Computed values

* reaction Ir(EtCp)(chd)* → Ir(cyclo[CH2CHCHCHCHCH])(EtCp)* + H* on Ir(211) precovered with 7.7 NH per nm², 1.82 nm² cell, chd: 1,3-cyclohexadiene: r2SCAN+rVV10//rev-vdW-DF2 (remark: the same calculation in rev-vdW-DF2 missed its lab check on clean surfaces' barriers; an adsorbate's ring lies on the surface, and has nearly left its metal) activation energy from the adsorbed reactant 0.74 eV
* the reaction Ru(C2H5)Cp(CO)2* → Ru(C2H5)(CO)2* + (Cp)* on Ru(10-15) precovered with 8.9 O per nm², 1.69 nm² cell: optB88-vdW//rev-vdW-DF2 (remark: the same calculation in rev-vdW-DF2 missed its lab check on clean surfaces' barriers; the layer rearranges into a higher form than its reference, and a lower one may exist; the layer has a lower arrangement that the search missed; the search may have missed a lower arrangement of the layer; DFT didn't follow the whole path) activation energy from the adsorbed reactant 1.82 eV
* the reaction MoH2Cp2* → MoH2(Cp)* + (Cp)* on Mo(110) precovered with 11.4 H per nm², 1.75 nm² cell: rev-vdW-DF2 (remark: this method missed its lab check on clean surfaces' barriers; an adsorbate's ring lies on the surface, and has nearly left its metal; an adsorbed state may be short-lived) activation energy from the adsorbed reactant 0.17 eV
* CH3CH(CH3)OH* dissociation to CH3CH(CH3)O* and H* on the Rh(111) surface at a Cp precoverage of 1.9 nm⁻², 1.57 nm² cell: r2SCAN+rVV10//rev-vdW-DF2 (remark: the same calculation in rev-vdW-DF2 missed its lab check on clean surfaces' barriers; the slab's lower magnetic state isn't used) activation energy from the adsorbed reactant 0.59 eV